Simulation summary

formula	space group	experimental value	theory	ΔEf [eV atom⁻¹]
Ca2La2TaNbV2O12	Pc	-	r2SCAN+U	-3.29
Ge3As2Te3	R3m	-	rev-vdW-DF2	-0.04
PbBi12O20	I23	-	HSE06	-1.07
Bi7Te10I	P3m1	-	r2SCAN+rVV10	-0.29
GdFeCo	Imma	-	r2SCAN	-0.08
Cs3Cu5O4	P21	-	r2SCAN+U	-1.00
BaAgCuSiSe4	Cc	-	r2SCAN	-0.92
La4Ni2HfTiO12	P-1	-	r2SCAN+U	-3.29
tetragonal LaVO4	I41/amd	-	r2SCAN+U	-3.21
PbC2NH8I2Br	P1	-	optB86b-vdW	-0.36
Ca2InTeO6	P21/c	-	r2SCAN	-2.17
TeO2	P21/c	TeO2 (P41212): formation enthalpy = -77.3 kcal/mol, or -1.12 eV/atom (298 K)	HSE06+D3	-0.99
DyVO4	I41/a	-	r2SCAN	-3.29
BiPSe3	R3c	-	r2SCAN	-0.18
Sr16Al8Ta3Nb5O48	R-3m	-	HSE06	-3.13
Tl2Ca2O5	Cmc21	-	r2SCAN	-1.89